Simulation summary

a-In–Ga–Zn–O with cation ratio In:Ga:Zn = 1:1:4, O atom (bonded to 1 In, 1 Ga and 2 Zn; 2.78 Å from the defect) at an O vacancy holding one H (charge -1; as H on metal; the missing O was bonded to 1 In and 2 Zn; nearest metals Zn at 1.6 Å, Zn at 1.8 Å, In at 1.8 Å, In at 2.8 Å and Zn at 2.8 Å) | HSE06 on r2SCAN geometries (remark: such values missed their lab check; a learned potential made the glass; metals trap two of the electrons, and in HSE06 such forms are almost never as stable as charge +1) | quadrupole coupling C_Q of ¹⁷O 3.22 MHz
Cl-terminated Si₀.₅Ge₀.₅(100)-(2×1) with one Cl per dimer atom, etch step (*Ge)GeCl3 + Cl2(g) → *GeCl + GeCl4(g) (Cl2 breaking the last Ge-Ge back bond; once the site has reacted with 2 Cl2), Ge site with initial bond lengths Ge–Cl 2.17, 2.17, 2.19 Å and Ge–Ge 2.57 Å, 2.57 Å bond cleaved, 1.22 nm² cell | r2SCAN+rVV10 (remark: includes the strain of a crowded layer; its k-points omit Γ, so the gap may be too wide; may include the relief of strain in an etched pit; one random arrangement of the alloy) | highest occupied level of the slab (after the step, with any gaseous product gone, relative to vacuum) -6.30 eV | lowest unoccupied level of the slab (after the step, with any gaseous product gone, relative to vacuum) -4.82 eV